Computed values

We ran PET-OMAD-S (machine-learned potential) on BiSbTe4 (C2/m) and found that its formation energy from the elements is -0.08 eV per atom.
We ran LDA on monoclinic Sb4Se3Te3 (C2/m) (remark: doubtful: it includes the strain energy of another functional's geometry) and found that its formation energy from the elements is -0.16 eV per atom.